Calculated properties

At the r²SCAN ΔSCF on r²SCAN+rVV10 geometries level, a surface Mo atom (bonded to 2 O and 10 Mo, and to C of the adsorbate; 1.1 Å below the adsorbate-free surface's top heavy atom) beside intact adsorbed CF2 on 0.5 ML O(3-fold hollow)/Mo(110)-(2×1) (coverage = 0.89/nm2) (remark: its lab check passed, but had no case like this) shows a Mo 3d5/2 core-level binding energy relative to E_F (calibrated against one experimental peak) of 228.10 eV, a Mo 3d5/2 binding energy shift relative to the substrate peak of 0.20 eV, an initial-state contribution to the substrate-referenced molybdenum 3d5/2 binding-energy shift of 0.21 eV and a ΔBE_final(Mo 3d5/2) vs. substrate peak of -0.01 eV.
At the r²SCAN ΔSCF on r²SCAN+rVV10 geometries level, a Mo atom (in Cl2Mo; bonded to 2 Cl, and to 3 O of the surface) of the adsorbed product of the step O-H* + (O)2MoCl3* → (O)3MoCl2* + HCl (earlier: MoCl5 binds at O-H and loses Cl as HCl, then the grafted group loses Cl as HCl to another O-H) on amorphous SiO2 with 4.1 OH per nm² (coverage 0.69 per nm²) (remark: its lab check passed, but had no case like this; one small patch, and a learned potential made the glass; the surface is metastable, as it has a lower form; its calibration, in a metal, may not carry over; the product may have lower forms; about the mean of a spin-split line; functionals disagree widely; less sure for a transition metal in a compound) shows a binding energy E_b of the molybdenum 3d5/2 level with respect to the vacuum level of the surface without adsorbates (calibrated to one measured line) of 238.43 eV.
According to RPBE ΔSCF on r²SCAN+rVV10 geometries, a Mo atom (in ClMoO2; bonded to 2 O and Cl, and to N of the surface) of the adsorbed product of the step N-H* + MoO2Cl2 → N-MoO2Cl* + HCl on θ-TaN(0001), with a full layer of NH in the places of the next N (coverage = 1.12/nm2) (remark: its lab check passed, but had no case like this; an idealized termination; the program warned about the relaxation's electronic state; the slab is probably too thin, so it may be 0.4 eV off; its calibration, in a metal, may not carry over; the product may have lower forms; less sure for a transition metal in a compound) has a Mo 3d5/2 core-level binding energy relative to E_F (calibrated against one experimental peak) of 230.10 eV.
At the r²SCAN ΔSCF on r²SCAN+rVV10 geometries level, a Mo atom (in F4HMoO; bonded to 4 F and O, and to 2 O of the surface) of the adsorbed product of the step O-MoF5* + H2O → O-MoF4(OH)* + HF (earlier: MoF6 binds at O-H and loses F as HF) on a-InGaZnO₄ functionalized with OH at 6.9 groups/nm² (coverage = 0.86/nm2) (remark: its lab check passed, but had no case like this; one small patch, and a learned potential made the glass; the surface is metastable, as it has a lower form; its calibration, in a metal, may not carry over; the product may have lower forms; less sure, as electrons probably drifted into a level that the hole pulls down; functionals disagree widely; less sure for a transition metal in a compound) shows a binding energy E_b of the molybdenum 3d5/2 level with respect to the vacuum level of the surface without adsorbates (calibrated to one measured line) of 238.91 eV.